{"compound": "theta-Al2O3", "space_group": "C2/m", "system": "Hf on Al's site next to Si on Al's site, charge -1, spin 1/2, on the Al site with 4 O at a mean 1.77 Å and the Al site with 6 O at a mean 1.93 Å, about Cs symmetry, nucleus: Al with 6 O at 1.78 to 1.98 Å, 3.08 Å from the atom with the most spin, mean of 2 alike", "method": "r2SCAN on HSE06 geometries", "remark": "the isotropic part lacks core polarization", "²⁷Al isotropic hyperfine coupling constant [MHz]": 46.8, "²⁷Al anisotropic hyperfine constant b (A∥ = a + 2b) [MHz]": 1.74}
{"compound": "aluminum nitride", "system": "defect pair of yttrium at the aluminum position and hydrogen at an interstitial site, charge 0, spin 1/2, about Cs symmetry, nucleus: Al with 4 N at 1.88 to 1.89 Å, 3.9 Å from the atom with the most spin, mean of 2 alike", "method": "HSE06 hybrid DFT", "remark": "this charge is never the stable one; the isotropic part lacks core polarization", "²⁷Al isotropic hyperfine coupling constant [MHz]": 29.3, "²⁷Al anisotropic hyperfine constant b (A∥ = a + 2b) [MHz]": 3.38}
{"compound": "β-gallium oxide", "space_group": "C2/m", "system": "defect pair of aluminum at the gallium position and beryllium at the gallium position, charge +1, spin 1, on the Ga site with 4 O at a mean 1.84 Å and the Ga site with 6 O at a mean 2.00 Å, about C1 symmetry, nucleus: Al with 6 O at 1.89 to 2.00 Å, part of the defect, 4.58 Å from the atom with the most spin", "method": "DD-PBE0 on HSE06 geometries", "remark": "the isotropic part lacks core polarization", "²⁷Al isotropic hyperfine coupling constant [MHz]": -0.16, "²⁷Al anisotropic hyperfine constant b (A∥ = a + 2b) [MHz]": 0.18}
{"compound": "rutile GeO2", "space_group": "P42/mnm", "system": "Al on Ge's site next to Al on Ge's site, charge 0, spin 1, about Cs symmetry, nucleus: Al with 6 O at 1.82 to 1.98 Å, part of the defect, 1.98 Å from the atom with the most spin", "method": "PBEsol on HSE06 geometries", "remark": "not a gapped ground state in this method; the isotropic part lacks core polarization", "²⁷Al isotropic hyperfine coupling constant [MHz]": -10.2, "²⁷Al anisotropic hyperfine constant b (A∥ = a + 2b) [MHz]": -0.19}
{"compound": "hexagonal lanthanum oxide", "space_group": "P-3m1", "system": "defect pair of aluminum at the lanthanum position and yttrium at the lanthanum position, charge +1, spin 1/2, about C1 symmetry, nucleus: Al with 4 O at 1.80 to 1.81 Å, part of the defect, 3.58 Å from the atom with the most spin", "method": "r2SCAN on HSE06 geometries", "remark": "a lower, rearranged state exists; the isotropic part lacks core polarization", "²⁷Al isotropic hyperfine coupling constant [MHz]": -0.51, "²⁷Al anisotropic hyperfine constant b (A∥ = a + 2b) [MHz]": 0.37}